DFT results

formula	symmetry	case	theory	frequency of the lowest Γ-point optical mode (negative values denote imaginary frequencies) [cm-1]
Cs2PbCl2At2	I4/mmm	-	PET-MAD-S 1.6 (machine-learned potential)	28.87
Na3PuO4	Fmmm	+1.2% equibiaxial strain in (001)	PET-OMat-S (machine-learned potential)	20.77
Ga2AsBi	I-42d	-	DFT-PBEsol	43.91
ScYSe3	P21/m	-	DFT-PBEsol	42.79
Cd2Al3GaS8	C2	-	PET-MAD-S 1.6 (machine-learned potential)	52.42
ordered Sn0.25Ge0.75	P-4m2	-	DFT (LDA)	59.20
Ti6RhPd	Pm-3	-	DFT-PBEsol	120.0
ZrPtAu7	Imm2	-	DFT-PBEsol	62.94